CrRu3 (P63/mmc) | DFT (r2SCAN) | E<sub>form</sub> 0.04 eV/atom
Ti<sub>2</sub>V<sub>2</sub>C<sub>3</sub> (R-3m, No. 166) | r²SCAN+rVV10 | G-modulus 155 GPa | modulus of elasticity in tension 384 GPa
NaCl-type ScSb(100) surface | the study of adsorption in BEEF-vdW (on RPBE's structures) | BEEF-vdW ensemble uncertainty in the O adsorption energy 0.32 eV
RbHg(NO<sub>3</sub>)Br<sub>2</sub> (P6<sub>3</sub>/mmc, No. 194) | r²SCAN+rVV10 | mass density 4.76 g/cc | energy relative to competing phases 47 meV/atom | cohesive energy per atom 3.09 eV/atom
Sc3InO2 (Pmmn) | DFT (r2SCAN) | volume per atom 18.0 Å³ per atom
LaAgF4 (P4/mmm) | DFT (r2SCAN) | volume per atom 15.9 Å³ per atom
In2AlN3 (Cmc21), Mg on In's site | r²SCAN, against HSE06's band edges | acceptor level above the VBM 0.36 eV | depth ΔE of the deepest defect level from the closer of E<sub>c</sub> and E<sub>v</sub> 0.36 eV
η-carbide-type Zr<sub>4</sub>Pd<sub>2</sub>O(111) surface | DFT-PBEsol | surface energy per unit area 1.91 J/m²
Hf<sub>2</sub>CS MAX phase(10-10) surface (P6<sub>3</sub>/mmc, No. 194) | r²SCAN+rVV10 | surface energy per unit area 2.28 J/m²
Nb3V (Cmcm), (111) surface | DFT (r2SCAN) | work function φ 4.05 eV
Hf3Si (P42/n) | DFT (r2SCAN) | G-modulus 73 GPa | modulus of elasticity in tension 186 GPa
cubic perovskite SrNbO3 (Pm-3m), (100) surface | r²SCAN+rVV10 | work function φ 2.60 eV
Ba<sub>3</sub>Sb<sub>2</sub>O<sub>8</sub> (R-3m, No. 166) | DFT (r2SCAN) | incompressibility 73 GPa
γ-MoC (P-6m2, No. 187) | DFT (r2SCAN) | mass density 8.67 g/cc | energy relative to competing phases -59 meV/atom | cohesive energy per atom 6.78 eV/atom | DOS(E<sub>F</sub>) 0.19 per eV per atom; vs measured: density = 8.7 g/cm³ (γ, hexagonal)
Y<sub>2</sub>Pd<sub>5</sub>Cu<sub>5</sub> (Pmmm, No. 47) | DFT (r2SCAN) | E<sub>form</sub> -0.50 eV/atom
NiMn<sub>2</sub>O<sub>4</sub> (Imma, No. 74) | DFT (r2SCAN) | E<sub>form</sub> -1.82 eV/atom